Computed values

## ReRu$_{3}$ (space group P6$_{3}$/mmc)
LDA+SOC results
remark: doubtful
density of electronic states g(E) within roughly 0.2 eV on either side of the Fermi level: 0.701 states/eV per atom

## Mg2Ni2Si3 (space group C2/m)
mBEEF results
density of electronic states g(E) within roughly 0.2 eV on either side of the Fermi level: 0.281 states/eV per atom